TbCuAl (space group P-62m, no. 189) / r2SCAN meta-GGA / elastic modulus c11: 135 GPa / elastic modulus c12: 53.8 GPa / elastic modulus c13: 74.1 GPa / elastic modulus c33: 120 GPa / elastic modulus c44: 63.8 GPa
Y2GeO5 (space group P21/c) / r2SCAN meta-GGA / elastic modulus c44: 68.7 GPa / elastic modulus c55: 18.6 GPa / elastic modulus c66: 66.8 GPa / elastic modulus c15: 2.5 GPa / elastic modulus c25: -1.8 GPa / elastic modulus c35: -22.5 GPa
NiCuAl (space group Cmcm, no. 63) / r2SCAN meta-GGA / elastic modulus c11: 186 GPa / elastic modulus c12: 152 GPa / elastic modulus c13: 168 GPa / elastic modulus c22: 281 GPa / elastic modulus c23: 70.7 GPa / elastic modulus c33: 282 GPa
Ba2AuP3 (space group P21/c, no. 14) / r²SCAN+rVV10 / elastic modulus c46: -4.6 GPa
CaLa2HfO6 (space group P21/c) / r2SCAN meta-GGA / elastic modulus c11: 245 GPa / elastic modulus c12: 112 GPa / elastic modulus c13: 95.4 GPa / elastic modulus c22: 242 GPa / elastic modulus c23: 94.7 GPa / elastic modulus c33: 198 GPa
ZnH2C4O4 (space group C2/c, no. 15) / r2SCAN meta-GGA / elastic modulus c46: 1.9 GPa
Fe3Co (space group R-3m, no. 166) / r2SCAN meta-GGA / elastic modulus c11: 359 GPa / elastic modulus c12: 119 GPa / elastic modulus c13: 120 GPa / elastic modulus c33: 327 GPa / elastic modulus c44: 92.7 GPa / elastic modulus c14: -29.8 GPa
Mn3Ru4Al (space group Pmmm, no. 47) / r2SCAN meta-GGA / elastic modulus c44: 61.3 GPa / elastic modulus c55: 158 GPa / elastic modulus c66: 164 GPa